Within r2SCAN+rVV10, Cd2TiTe4 [I-4, tetragonal] is found to have a shear modulus G of 11 GPa and a modulus of elasticity of 29 GPa. Within DFT-HSE06, Hg5TeS4 [I-4] is found to have a calculated lowest direct bandgap of 0.26 eV and a calculated Eg (with SOC) of 0.18 eV. Ca5LaCu16Al7 [P4/mmm, tetragonal] was studied in DFT-r2SCAN (remark: the magnetic order is undecided), where its net spin moment equals 0.01 μ_B/atom. Within DFT-r2SCAN, the Zr5Pd6Sn9(001) surface [Pnna, orthorhombic] is found to have a vacuum work function of 4.87 eV. Within DFT-r2SCAN, Mg3B2N4 [Ccce, orthorhombic] is found to have a volume of 14.4 Å³/atom. Within DFT-r2SCAN, the MoNiB(210) surface [Pnma, orthorhombic] (treated as non-magnetic) is found to have a surface energy γ of 2.89 J m⁻². Li on Zn's site in Zn2PI [I-42d] was studied in derived from HSE06, and from the study of a defect (r2SCAN, against HSE06's band edges, with one trapped carrier's self-interaction removed), where its ΔE between dopant acceptor level EA and nearest band edge equals 0.75 eV. CdZn2O3 [R3m, rhombohedral] was studied in r2SCAN+rVV10, where its volume equals 12.4 Å³/atom. Within DFT-r2SCAN, WRe3C2 [Pmn21, orthorhombic] is found to have a crystal density of 18.09 g/cm^3, an energy of cohesion of 7.69 eV/atom and a DOS at EF of 0.275 per eV per atom. Fe17O18 [P-1, triclinic] was studied in r2SCAN+U+rVV10, where its volume equals 10.2 Å³/atom. Within DFT-r2SCAN, W8MnAl [Cmmm, orthorhombic] is found to have a shear modulus G of 129 GPa and a modulus of elasticity of 333 GPa. Within r2SCANh, LiLa7Ta7IO32 [P1] is found to have a formation energy ΔEcp relative to the most competing phases of 17 meV/atom. Within DFT-r2SCAN, K8Tl3MgNbO3F12 [I4mm] is found to have an incompressibility of 46 GPa. Sc17Mo3TcO36 [P1, triclinic] was studied in DFT-r2SCAN (remark: the magnetic order is undecided), where its site magnetic moment (max.) equals 1.71 μ_B, its saturation magnetic polarisation Js equals 0.00 T and its energy of the lowest non-ferromagnetic order relative to the ferromagnetic state equals -1 meV per magnetic atom. Within DFT-r2SCAN, Na2Mg2Zr8Cd3N4 [P-3m1] is found to have a crystal density of 5.50 g/cm^3, a formation energy ΔEcp relative to the most competing phases of 49 meV/atom, an energy of cohesion of 4.73 eV/atom and a DOS at EF of 0.39 per eV per atom. the Ba2ThTaO6(001) surface [I4/m, tetragonal] was studied in DFT-r2SCAN, where its surface energy γ equals 0.63 J m⁻². Within DFT-HSE06, Cu4TiTe4 [P-43m, cubic] is found to have a calculated band gap of 1.67 eV. Within DFT-r2SCAN, RbIrGa4Ge2 [P4/mmm, tetragonal] is found to have a net spin moment of 0.00 μ_B/atom. Within DFT-r2SCAN, Mn4FeGa3 [P4/mmm, tetragonal] is found to have an incompressibility of 99 GPa. Within r2SCAN+rVV10, Ag2BeSnSe4 [I-4, tetragonal] is found to have a calculated band gap of 0.87 eV. Ni20Sn3B6N [I4mm] (no spin) was studied in DFT-r2SCAN, where its volume equals 10.3 Å³/atom. the BeGeO3(01-18) surface [R-3c, rhombohedral] was studied in DFT-r2SCAN, where its surface energy γ equals 0.99 J m⁻². Within G0W0@r2SCAN (with r2SCAN's spin-orbit coupling added), hexagonal zinc telluride [P63mc, hexagonal] is found to have a calculated minimum direct band gap (G0W0+SOC) of 2.28 eV and a lowest direct bandgap relative to the fundamental bandgap (one-shot GW with spin-orbit interaction) of 0.00 eV. The (001) surface of RuOsTe4 [P21/c] was studied in r2SCAN+rVV10, where its surface energy γ equals 1.23 J m⁻².